First-principles data

AlInTeO$_6$ [P$\bar{3}$1c] by r2SCAN meta-GGA => ∂E$_g$/∂p 52.4 meV/GPa, calculated band gap volume deformation potential -9.21 eV, calculated hydrostatic deformation potential of the lowest direct gap (dE/d ln V) -9.59 eV, bulk modulus of elasticity 176 GPa
PtSi2 [Pnnm] by r2SCAN meta-GGA => elastic constant C$_{44}$ 37.1 GPa, elastic constant C$_{55}$ 118 GPa, elastic constant C$_{66}$ 111 GPa